DFT-PBE predicts that ZrRuN2 (P4/mmm) has a density of states N(E) averaged over approximately EF ± 0.2 eV of 0.731 states/eV per atom, a Fermi velocity averaged over the Fermi surface of 3.258 10⁵ m/s, a spin polarisation in the vicinity of the Fermi level of -35.22 % and a max. atomic spin moment ms of 0.483 μB.
DFT-PBE gives hexagonal LaOs₃Pb₂ (P6/mmm) (3 GPa) a density of states N(E) averaged over approximately EF ± 0.2 eV of 1.322 states/eV per atom.
LAK predicts that trigonal NbWSSe₃ (P3m1) has a density of states N(E) averaged over approximately EF ± 0.2 eV of 0.425 states/eV per atom.
optB88-vdW gives AuCu3-type YIn₃ a density of states N(E) averaged over approximately EF ± 0.2 eV of 0.441 states/eV per atom, a Fermi velocity averaged over the Fermi surface of 7.496 10⁵ m/s, an arithmetic mean of the Voigt and Reuss shear moduli of 23.70 GPa, a Young's modulus E in the Hill approximation of 62.19 GPa, a stiffness matrix element C11 of 84.55 GPa and a stiffness matrix element C12 of 40.52 GPa.
DFT (LDA) predicts that orthorhombic Co₅CuSn₂ (Pmm2) has a density of states N(E) averaged over approximately EF ± 0.2 eV of 1.481 states/eV per atom, a spin polarisation in the vicinity of the Fermi level of -62.34 % and a max. atomic spin moment ms of 1.043 μB.
DFT (LDA) gives rhombohedral TiVCN (R3m) (in the unit cell of TiNbCN) a density of states N(E) averaged over approximately EF ± 0.2 eV of 0.493 states/eV per atom and a Fermi velocity averaged over the Fermi surface of 3.735 10⁵ m/s.
DFT-PBEsol predicts that tetragonal NbZrN₂ (P4/mmm) (remark: doubtful: the k-mesh, or the interpolation on it, may be too coarse) has a density of states N(E) averaged over approximately EF ± 0.2 eV of 0.446 states/eV per atom and a Fermi velocity averaged over the Fermi surface of 8.221 10⁵ m/s.
RPBE predicts that trigonal NbSeTe (P3̄m1) has a density of states N(E) averaged over approximately EF ± 0.2 eV of 0.991 states/eV per atom.
DFT (r2SCAN) gives cubic Nb₃Au (Pm3̄n) (uniaxially strained by -3% along [111], zero transverse strain) (remark: doubtful: the average over energy may be far from the value at the Fermi level itself, and can even change the other way) a density of states N(E) averaged over approximately EF ± 0.2 eV of 1.327 states/eV per atom.
DFT (r2SCAN) gives tetragonal Ni₂AuSn (P4/mmm) ((001) plane strained biaxially by +3.6%) a density of states N(E) averaged over approximately EF ± 0.2 eV of 0.471 states/eV per atom, a Fermi velocity averaged over the Fermi surface of 4.509 10⁵ m/s, a strain energy Es of 9.457 meV/atom and a mean in-plane stress σ∥ (positive = tensile) of 2.789 GPa.
DFT-PBE predicts that orthorhombic NaAuCl₂ (Amm2) (3 GPa) has a density of states N(E) averaged over approximately EF ± 0.2 eV of 0.073 states/eV per atom.
DFT-PBE gives rhombohedral HfTaC₂ (R3̄m) a density of states N(E) averaged over approximately EF ± 0.2 eV of 0.276 states/eV per atom and a Fermi velocity averaged over the Fermi surface of 7.530 10⁵ m/s.
DFT-PBEsol gives cubic Ag₂HgGe (F4̄3m) (in the unit cell of Ag₂HgSn) a density of states N(E) averaged over approximately EF ± 0.2 eV of 0.432 states/eV per atom and a Fermi velocity averaged over the Fermi surface of 8.744 10⁵ m/s.
PBE+D3(BJ) gives trigonal HgSnSe₃ (P3m1) (uniaxial strain ∥ [112̄0]: +2.4%) a density of states N(E) averaged over approximately EF ± 0.2 eV of 0.504 states/eV per atom, a strain energy Es of 1.958 meV/atom and a uniaxial stress (+ tensile, − compressive) of 1.040 GPa.
TPSS gives orthorhombic Nb₂Ti₂CN₃ (Cmmm) (uniaxial strain ∥ [001]: -1.5%) a density of states N(E) averaged over approximately EF ± 0.2 eV of 0.406 states/eV per atom, a strain energy Es of 2.867 meV/atom and a uniaxial stress (+ tensile, − compressive) of -5.258 GPa.
LAK predicts that orthorhombic Ag₂Cu₃NiSn₂ (Amm2) has a density of states N(E) averaged over approximately EF ± 0.2 eV of 0.371 states/eV per atom.
LDA (VWN) predicts that tetragonal IrCoNiAl₃ (P4mm) has a density of states N(E) averaged over approximately EF ± 0.2 eV of 0.540 states/eV per atom, a spin polarisation in the vicinity of the Fermi level of 3.93 % and a max. atomic spin moment ms of 0.157 μB.
r2SCAN+rVV10 gives orthorhombic InGaAsBi (Pmm2) (in the unit cell of InGaAsSb) (remark: doubtful) a density of states N(E) averaged over approximately EF ± 0.2 eV of 0.036 states/eV per atom.
DFT-PBEsol predicts that tetragonal AgInO (P4/mmm) (2.5 GPa) (remark: doubtful) has a density of states N(E) averaged over approximately EF ± 0.2 eV of 0.147 states/eV per atom.
DFT-PBE gives tetragonal MgSnSTe (P4/mmm) (1.5 GPa) a density of states N(E) averaged over approximately EF ± 0.2 eV of 0.101 states/eV per atom.
DFT (r2SCAN) gives tetragonal MoFeNi₂ (P4/mmm) a density of states N(E) averaged over approximately EF ± 0.2 eV of 0.708 states/eV per atom and a max. atomic spin moment ms of 3.207 μB.
rSCAN gives WMoSe6 (P4mm) (remark: doubtful) a density of states N(E) averaged over approximately EF ± 0.2 eV of 0.310 states/eV per atom.
PBE+D3(BJ) gives trigonal GeSi₃C₃Sn (P3m1) (uniaxial strain ∥ [112̄0]: +0.8%) a density of states N(E) averaged over approximately EF ± 0.2 eV of 0.118 states/eV per atom, a strain energy Es of 0.557 meV/atom and a uniaxial stress (+ tensile, − compressive) of 1.708 GPa.
DFT-PBE gives orthorhombic PtIr₃Ge₂Si₂ (Amm2) a density of states N(E) averaged over approximately EF ± 0.2 eV of 0.506 states/eV per atom.